Calculated properties

initially bare Al(110), then modified (added O: 4.4 per nm²), recoil ejection of O from the surface, kick along the outward normal to the O atom, which has 2 O-Al bonds to the surface and is outermost, 0.90 nm² cell at 0 K by PBEsol on r2SCAN geometries (remark: the same calculation in r2SCAN missed its lab check on differences between elements' cohesive energies) -> single-point removal energy of neutral O with no geometry optimization 8.78 eV
reaction Ru(acac)3* → Ru(acac)2* + acac* on Ru(10-15) predosed with 5.9 CO per nm², 1.69 nm² cell, acac: acetylacetonate by optB88-vdW//rev-vdW-DF2 (remark: the same calculation in rev-vdW-DF2 missed its lab check on clean surfaces' barriers) -> reaction barrier measured from the adsorbed reactant 0.17 eV, difference in gas-referenced transition-state energy between the covered and clean surfaces (covered − clean) 0.99 eV
CH3O adsorbed on the (211) surface of iridium precovered with 1.6 hfac per nm², 1.82 nm² cell, hfac: hexafluoroacetylacetonate by r2SCAN+rVV10//rev-vdW-DF2 (remark: the same calculation in rev-vdW-DF2 missed its lab check on clean surfaces; the clean surface's cell may differ in width) -> E_ads − E_ads(clean surface), positive if weaker -0.19 eV
InGaZnO4 in the amorphous state, O atom (bonded to 1 In, 1 Ga and 1 Zn; 3.98 Å from the defect) at an O vacancy with one H 4.0 Å away (charge -1; as H on metal; the missing O was bonded to 1 In, 1 Ga and 1 Zn; the metals nearest to the vacant site are Ga at 1.4 Å, In at 1.7 Å, Zn at 2.2 Å, Zn at 3.3 Å and In at 3.5 Å) by DFT (r2SCAN) (remark: not checked against measurements; a learned potential made the glass; metals trap two of the electrons, and in HSE06 such forms are almost never as stable as charge +1; without the cell's charged background, about 0.2 eV higher per unit of positive charge; with the core hole its sign may differ) -> initial-state chemical shift of the O 1s binding energy from its mean in the defect-free film -0.26 eV, defect-induced initial-state shift in the O 1s binding energy of the same atom 0.06 eV
zinc-blende GaAs (F-43m), Zr on Ga's site, charge 0, spin 1/2, about D2 symmetry by PBEsol on HSE06 geometries -> combined contribution of all arsenic atoms to the net spin magnetisation 0.20 electrons, combined contribution of all gallium atoms to the net spin magnetisation 0.18 electrons, combined contribution of all zirconium atoms to the net spin magnetisation 0.62 electrons
monoclinic zirconium(IV) oxide (P21/c, no. 14), (Sr_Zr–F_O) defect complex, charge 0, spin 1/2, on the O site with 3 Zr at a mean 2.09 Å, about C1 symmetry, nucleus: Zr with 7 O at 2.03 to 2.44 Å, 2.05 Å from the atom with the most spin by DD-PBE0 on HSE06 geometries (remark: this charge is never the stable one; the isotropic part lacks core polarization) -> axial hyperfine parameter b of ⁹¹Zr (defined by A∥ = a + 2b) 0.77 MHz
Si diffusion along the coincidence interface of Mo(001) with TiN(001), matched at 8:9 surface cells, rotated by 45°, TiN strained by -0.7% and -0.7% by DFT (PBEsol) (remark: the same calculation in r2SCAN missed its lab check; an idealized interface) -> migration energy of the substitutional silicon–molybdenum vacancy complex along [010] 2.71 eV, migration energy of the substitutional silicon–molybdenum vacancy complex along [-100] 2.71 eV, Em^[010] (Si interstitial/interstitialcy) 2.49 eV, Em^[-100] (Si interstitial/interstitialcy) 2.49 eV
ferroelectric orthorhombic hafnium(IV) oxide, (O_i–Ti_Hf) defect complex, q = +2, 3-coordinate O site, point group C1 by DFT (r2SCAN) -> minimum O-O bond distance at the defect site 1.456 Å, O–O distance, 2nd shortest at the defect 1.479 Å, total spin magnetic moment 0 μ_B
amorphous phase of In-Ga-Zn-O with 1:1:4 cation stoichiometry, In atom (bonded to 5 O; to 4 O without the defect; 3.18 Å from the defect) at an O vacancy holding one H (charge +1; as H on metal; the missing O was bonded to 1 In and 2 Zn; nearest metals Zn at 1.7 Å, Zn at 1.7 Å, Zn at 2.8 Å, In at 3.0 Å and In at 3.3 Å) by DFT (r2SCAN) (remark: not checked against measurements; a learned potential made the glass; includes a lasting rearrangement of the glass; without the cell's charged background, about 0.2 eV higher per unit of positive charge; with the core hole its sign may differ) -> initial-state chemical shift of the In 1s binding energy from its mean in the defect-free film -0.31 eV, defect-induced initial-state shift in the In 1s binding energy of the same atom -0.35 eV
zinc blende gallium(III) antimonide (F-43m, no. 216), (V_Sb–Zn_Ga) defect complex, minimum-energy configuration at every charge state by DD-r2SCAN (remark: one charge would lose its carrier to a band; not checked against measurements) -> (2+/0) thermodynamic transition level above the valence band edge -0.02 eV, pressure coefficient of the (+2/0) charge transition level with respect to the valence band edge -131 meV/GPa, pressure coefficient of the energy separation from the (+2/0) level up to the CBM 276 meV/GPa
(110) face of silicon with every top atom singly terminated by hydrogen and a subsequent HF loading of 3.2 nm⁻², recoil ejection of SiH2F from the surface, SiH2F group with 1 Si–Si back-bond and its Si at 0.95 Å below the outermost atom, launched as a whole with 5.3 eV along the outward normal, 1.25 nm² surface cell, T = 0 K, single trajectory by r2SCAN molecular dynamics -> ΔPE at 148.3 fs 3.76 eV
wurtzite GaN (P63mc), Na on Ga's site, charge +1, 3 unpaired electrons by HSE06 (partly with r2SCAN force constants) + T-matrix (remark: not checked against measurements; the defect's scattering is probably a little low; a charged defect's resonance can depend on the cell's size; leaves out scattering by the defect's spin or reorientation; the change in the bonds probably reaches beyond the atoms calculated; from a small supercell, whose images affect the defect strongly) -> lowest resonant phonon-scattering frequency, sharp or broad, from the scattering phase shifts 3.7 THz